Simulation summary

We ran r2SCAN on HSE06 geometries on aluminum-site nickel (Ni_Al) in α-alumina (R-3c) (charge -2, spin 1/2, about C1 symmetry, nucleus: O with 3 Al at 1.77 to 1.87 Å, 2.37 Å from the atom with the most spin) (remark: in a test radical the isotropic part was over 25% off the all-electron value) and found that its ¹⁷O hyperfine coupling (Axx + Ayy + Azz)/3 is 0.19 MHz and its ¹⁷O anisotropic HFCC A_aniso (A∥ = A_iso + 2A_aniso) is -1.51 MHz.
When Na on Mg's site next to a vacancy of Mg in MgO (Fm-3m) (charge +1, spin 2, about C2v symmetry, nucleus: O with 6 Mg at 2.06 to 2.14 Å, 5.83 Å from the atom with the most spin, mean of 2 alike) is calculated with PBEsol on HSE06 geometries, the ¹⁷O hyperfine coupling (Axx + Ayy + Azz)/3 is -0.28 MHz, the ¹⁷O anisotropic HFCC A_aniso (A∥ = A_iso + 2A_aniso) is -1.66 MHz, the oxygen-17 quadrupole coupling constant (QCC) is -0.62 MHz and the N↑ − N↓ in the atom's Voronoi cell is 0.043 electrons.
When hafnium-site silver (Ag_Hf) in ordered Hf0.5Zr0.5O2 (Pc) (polar orthorhombic phase, Hf and Zr in alternate (001) planes, charge 0, spin 1/2, about C1 symmetry, nucleus: O with 2 Hf at 2.10 to 2.14 Å, 1 Zr at 2.19 Å and 1 O at 2.20 Å, 2.2 Å from the atom with the most spin) is calculated with r2SCAN on HSE06 geometries (remark: in a test radical the isotropic part was over 25% off the all-electron value), the ¹⁷O hyperfine coupling (Axx + Ayy + Azz)/3 is -65.4 MHz and the ¹⁷O anisotropic HFCC A_aniso (A∥ = A_iso + 2A_aniso) is -54.4 MHz.
We ran r2SCAN on HSE06 geometries on N on O's site next to N on O's site in InGaZnO4 (P2/m) (Ga and Zn ordered in rows, charge -1, spin 1/2, on the O site with 2 Ga and 2 Zn at a mean 2.03 Å and the O site with 2 Ga and 2 Zn at a mean 2.03 Å, about C1 symmetry, nucleus: O with 1 Ga at 1.84 Å and 2 Zn at 1.92 to 2.02 Å, 2.83 Å from the atom with the most spin) (remark: in a test radical the isotropic part was over 25% off the all-electron value) and found that its ¹⁷O hyperfine coupling (Axx + Ayy + Azz)/3 is -11.5 MHz and its ¹⁷O anisotropic HFCC A_aniso (A∥ = A_iso + 2A_aniso) is -7.74 MHz.
We ran r2SCAN on HSE06 geometries on lanthanum-site yttrium (Y_La) in hexagonal lanthanum oxide (charge +1, spin 1/2, about C1 symmetry, nucleus: O with 5 La at 2.77 to 2.85 Å, 1 Y at 2.92 Å and 6 O at 2.96 to 3.14 Å, with the most spin) (remark: in a test radical the isotropic part was over 25% off the all-electron value) and found that its ¹⁷O hyperfine coupling (Axx + Ayy + Azz)/3 is -75.3 MHz and its ¹⁷O anisotropic HFCC A_aniso (A∥ = A_iso + 2A_aniso) is -101 MHz.
We ran DD-PBE0 on HSE06 geometries on Hf on Zr's site next to Y on Zr's site in monoclinic ZrO2 (P21/c) (charge +1, spin 1, about C1 symmetry, nucleus: O with 3 Zr at 2.07 to 2.17 Å, 2.67 Å from the atom with the most spin) and found that its ¹⁷O hyperfine coupling (Axx + Ayy + Azz)/3 is -4.72 MHz, its ¹⁷O anisotropic HFCC A_aniso (A∥ = A_iso + 2A_aniso) is -5.64 MHz, its oxygen-17 quadrupole coupling constant (QCC) is 0.91 MHz and its N↑ − N↓ in the atom's Voronoi cell is 0.066 electrons.
We ran HSE on the oxygen-tin pair (O_i–Sn_Ga) in β-gallium oxide (C2/m) (charge 0, spin 1/2, on the Ga site with 6 O at a mean 2.00 Å, about C1 symmetry, nucleus: O with 2 Ga at 2.01 to 2.22 Å, 2 O at 2.11 to 2.15 Å and 1 Sn at 2.20 Å, part of the defect and with the most spin) (remark: this charge is never the stable one) and found that its ¹⁷O hyperfine coupling (Axx + Ayy + Azz)/3 is -35.2 MHz, its ¹⁷O anisotropic HFCC A_aniso (A∥ = A_iso + 2A_aniso) is -110 MHz, its oxygen-17 quadrupole coupling constant (QCC) is -9.64 MHz, its quadrupolar asymmetry parameter ηQ is 0.45, its N↑ − N↓ in the atom's Voronoi cell is 0.654 electrons and its local s-channel spin population (PAW-sphere projection) is 0.009 electrons.
We ran DD-PBE0 on HSE06 geometries on In on Hf's site next to N on O's site in monoclinic HfO2 (P21/c) (charge -1, spin 1/2, on the O site with 3 Hf at a mean 2.08 Å, about C1 symmetry, nucleus: O with 3 Hf at 2.04 to 2.14 Å, 2.81 Å from the atom with the most spin) (remark: this charge is never the stable one) and found that its ¹⁷O hyperfine coupling (Axx + Ayy + Azz)/3 is -8.45 MHz, its ¹⁷O anisotropic HFCC A_aniso (A∥ = A_iso + 2A_aniso) is -5.19 MHz, its oxygen-17 quadrupole coupling constant (QCC) is -0.66 MHz and its N↑ − N↓ in the atom's Voronoi cell is 0.031 electrons.
When the zirconium-hafnium pair (Zr_Si–Hf_Si) in low quartz (silica) (charge -1, spin 1/2, about C1 symmetry, nucleus: O with 1 Si at 1.59 Å and 1 Hf at 1.95 Å, 4.65 Å from the atom with the most spin) is calculated with PBEsol on HSE06 geometries (remark: a lower, rearranged state exists), the ¹⁷O hyperfine coupling (Axx + Ayy + Azz)/3 is -24.0 MHz, the ¹⁷O anisotropic HFCC A_aniso (A∥ = A_iso + 2A_aniso) is -2.99 MHz, the oxygen-17 quadrupole coupling constant (QCC) is -2.62 MHz and the N↑ − N↓ in the atom's Voronoi cell is 0.021 electrons.
When the nitrogen-nitrogen pair (N_O–N_O) in bixbyite yttrium oxide (charge -1, spin 1/2, about C2 symmetry, nucleus: O with 4 Y at 2.28 to 2.32 Å, 4.59 Å from the atom with the most spin, mean of 2 alike) is calculated with DD-PBE0 on HSE06 geometries (remark: this charge is never the stable one), the ¹⁷O hyperfine coupling (Axx + Ayy + Azz)/3 is -3.99 MHz, the ¹⁷O anisotropic HFCC A_aniso (A∥ = A_iso + 2A_aniso) is -1.44 MHz, the oxygen-17 quadrupole coupling constant (QCC) is -0.73 MHz and the N↑ − N↓ in the atom's Voronoi cell is 0.008 electrons.
We ran DD-PBE0 on HSE06 geometries on zinc-site rhodium (Rh_Zn) in zincite (zinc oxide) (charge +2, spin 1/2, about Cs symmetry, nucleus: O with 3 Zn at 2.02 to 2.03 Å and 1 Rh at 2.05 Å, 2.05 Å from the atom with the most spin) and found that its ¹⁷O hyperfine coupling (Axx + Ayy + Azz)/3 is -1.14 MHz, its ¹⁷O anisotropic HFCC A_aniso (A∥ = A_iso + 2A_aniso) is -1.95 MHz, its oxygen-17 quadrupole coupling constant (QCC) is -4.32 MHz and its N↑ − N↓ in the atom's Voronoi cell is 0.002 electrons.
When titanium-site vanadium in anatase titanium dioxide (charge -1, spin 1, about C2v symmetry, nucleus: O with 2 Ti at 1.88 to 1.95 Å and 1 V at 1.97 Å, 1.97 Å from the atom with the most spin, mean of 2 alike) is calculated with HSE, the ¹⁷O hyperfine coupling (Axx + Ayy + Azz)/3 is 4.79 MHz, the ¹⁷O anisotropic HFCC A_aniso (A∥ = A_iso + 2A_aniso) is -0.66 MHz, the N↑ − N↓ in the atom's Voronoi cell is 0.006 electrons, the local s-channel spin population (PAW-sphere projection) is -0.001 electrons and the l = 1 component of the spin population in the atom's PAW sphere is -0.013 electrons.